Computed values

Crystal; Case; Functional; Remark; Interatomic distance between the reacting nitrogen and hydrogen atoms at the transition state [Å]; Interatomic distance between the reacting oxygen and hydrogen atoms at the transition state [Å]
amorphous HfO₂ with 6.7 OH/nm²; "reaction Hf(NMe2)4 → HfC8H24N4(H)* (in which the surface's O-H bond parts, with what it took from the surface in brackets; Hf(NMe2)4 = tetrakis(dimethylamido)hafnium) at a full inhibitor layer of ethanol (bound by EtOH + OH* → C2H5O* + H2O; 5.9 per nm²), less one molecule per cell,, slab cell with a surface area of 1.19 nm²"; r2SCAN+rVV10; one patch of a glass that a learned potential made; 1.23; 1.25